Calculated properties

* Nb2Fe intermetallic (I4/mcm, tetragonal), (100) facet, 12.0 Å thick film: DFT-PBEsol work function 3.50 eV
* Rh3Ni (Pm-3m), (111) surface, 8.6 Å film: DFT-PBEsol work function 5.27 eV
* Ti2ZrMoTe8 (P2/m), sheet, 1 layer: DFT-HSE06 (remark: not the ground state) work function 5.04 eV
* gold indium tin antimonide AuIn2Sn2Sb (R-3m, rhombohedral), (11-20) facet, 8.1 Å thick film: WC work function 4.32 eV
* Ru2AgCu3 intermetallic (Amm2, orthorhombic), (010) facet, 7.5 Å thick film: DFT-r2SCAN work function 4.52 eV
* Nb2CoSi2 (C2/m), (001) surface, 15.9 Å film: DFT-HSE06 work function 3.77 eV
* V4InC2Sb(11-20) (P-6m2, hexagonal), 4.6 Å thick film: DFT-PBEsol work function 4.25 eV
* Ti2Pd2In intermetallic (P4/mbm, tetragonal), (100) facet, 14.7 Å thick film: HISS work function 3.81 eV
* CoNi2Zn intermetallic (I4/mmm, tetragonal), (100) facet, 7.1 Å thick film: DFT-HSE06 (remark: doubtful: the cells may be in different spin or electronic states, so their differences needn't come from the stated change) work function 4.39 eV
* Zr5RuCo4 (P4/mmm), (110) surface, 4.5 Å film: DFT-HSE06 (remark: doubtful) work function 3.92 eV
* lanthanum iron aluminum carbide La2Fe2Al2C (C2/m, monoclinic), (010) facet, 4.2 Å thick film: DFT-r2SCAN work function 3.29 eV
* SrCa2Zn3 intermetallic (P4/mmm, tetragonal), (110) facet, 10.4 Å thick film: BLYP work function 1.43 eV
* La4Sc intermetallic (I4/mmm, tetragonal), (110) facet, 10.2 Å thick film: DFT-r2SCAN work function 2.75 eV
* vanadium iridium carbide V2IrC, thin (11-20)-oriented layer, ~7 Å thick, indexed on the ordered crystal's axes, outermost Ir replaced by Ru: optB88-vdW work function 4.20 eV
* ytterbium platinum germanide YbPtGe (Pnma, orthorhombic), (010) facet, 6.5 Å thick film: DFT-HSE06 work function 3.86 eV
* CaLaPt4In2 intermetallic (P-6m2, hexagonal), (11-20) facet, 9.2 Å thick film: DFT-r2SCAN work function 3.67 eV
* gold nickel antimonide AuNiSb (F-43m, cubic), (110) facet, 6.4 Å thick film: DFT (LDA) work function 5.02 eV
* Ta2NbW5 (I4/mmm), (100) surface, 6.8 Å film: DFT-HSE06 work function 4.87 eV
* cobalt titanium sulfide CoTi2S4 (C2/m, monoclinic), (001) facet, 5.1 Å thick film: DFT (LDA) work function 5.05 eV
* LaPtRhGe2 (P4/nmm), (100) surface, 4.3 Å film: DFT-PBEsol work function 3.85 eV
* AlB2-type BaGa2(11-20), 13.1 Å thick film: TM work function 3.06 eV
* DyNiIn2 intermetallic (Cmcm, orthorhombic), (001) facet, 3.7 Å thick film: DFT-r2SCAN work function 3.91 eV
* TiNb3C3 (R3m), (11-20) surface, 6.2 Å film: DFT-HSE06 work function 3.46 eV
* zirconium platinum silicide ZrPtSi2 (Cmcm, orthorhombic), (001) facet, 3.9 Å thick film: r2SCAN+SOC work function 4.43 eV
* Ba6Mg5Ag intermetallic (Cmmm, orthorhombic), (100) facet, 9.0 Å thick film: DFT-r2SCAN work function 2.52 eV
* La2NTe(100) (P4/nmm, tetragonal), 9.4 Å thick film: optB86b-vdW work function 2.75 eV
* CaY2Te3 (P-3m1), (11-20) surface, 6.5 Å film: DFT-HSE06 work function 2.78 eV
* Sc3NiAu2 intermetallic (P-3m1, trigonal), (10-10) facet, 4.0 Å thick film: DFT-PBEsol work function 3.23 eV
* TaCu2 (P6/mmm), (11-20) surface, 8.4 Å film: DFT-PBEsol work function 5.05 eV
* ZrAsS(100) (Immm, orthorhombic), 3.6 Å thick film: r2SCAN+SOC work function 3.93 eV
* Ni3InAl2 intermetallic (P4/mmm, tetragonal), (110) facet, 6.2 Å thick film: DFT-PBEsol work function 4.73 eV
* PtPd4Bi (C2/m), (100) surface, 9.3 Å film: rev-vdW-DF2 work function 4.99 eV